Formula	Case	Method	Remark	Result
hydroxylated α-Al2O3(0001) (15.3 bridging OH/nm²)	F atom (in a molecule with no bond to the surface; bonded to C; one of 6 alike) of intact adsorbed hexafluoroacetylacetone (enol), coverage 0.73 per nm²	PBEsol ΔSCF on r2SCAN+rVV10 geometries	not checked against measurements; at best metastable, as a reacted form is lower; less sure, as electrons probably drifted into a level that the hole pulls down	core-level F 1s binding-energy shift (relative to F bonded to C in gaseous Hhfac, 1.34 Å from its heavy neighbour) -1.21 eV
amorphous SiO2 bearing 4.1 OH groups per square nanometer	F atom (in F4W; bonded to W; one of 4 alike) of the adsorbed product of the step O-H* + O-WF5* → (O)2WF4* + HF (earlier: WF6 binds at O-H and loses F as HF), coverage 0.69 per nm²	HSE06 ΔSCF on r2SCAN+rVV10 geometries	not checked against measurements; one small patch, and a learned potential made the glass; the surface is metastable, as it has a lower form; the product may have lower forms	core-level F 1s binding-energy shift (relative to F bonded to W in gaseous WF6) -1.91 eV
HfO2(-111) (monoclinic, hydroxylated, 2.3 terminal OH nm⁻² + 2.3 bridging OH nm⁻²)	F atom (bonded to B, and to Hf of the surface; one of 2 alike) of intact adsorbed BF3, coverage 0.76 per nm²	r2SCAN ΔSCF on r2SCAN+rVV10 geometries	not checked against measurements	core-level F 1s binding-energy shift (relative to F bonded to B in gaseous BF3) -3.20 eV; initial-state part of the F 1s shift (relative to F bonded to B in gaseous BF3) -0.89 eV; final-state (screening) part of the F 1s shift (relative to F bonded to B in gaseous BF3) -2.31 eV
Si(100)-(2×1) with every dimer capped by one OH and one H, the OH groups aligned on one side of the row	F atom (in C4F5; bonded to C; F-C 1.32 Å; one of 4 alike) of reacted hexafluorobutadiene (split into C4F5 (on Si) and F (on Si)), coverage 0.85 per nm²	r2SCAN ΔSCF on r2SCAN+rVV10 geometries	not checked against measurements; other products may be lower	core-level F 1s binding-energy shift (relative to F bonded to C in gaseous C4F6, 1.31 Å from its heavy neighbour) -1.82 eV; initial-state part of the F 1s shift (relative to F bonded to C in gaseous C4F6, 1.31 Å from its heavy neighbour) -0.52 eV; final-state (screening) part of the F 1s shift (relative to F bonded to C in gaseous C4F6, 1.31 Å from its heavy neighbour) -1.30 eV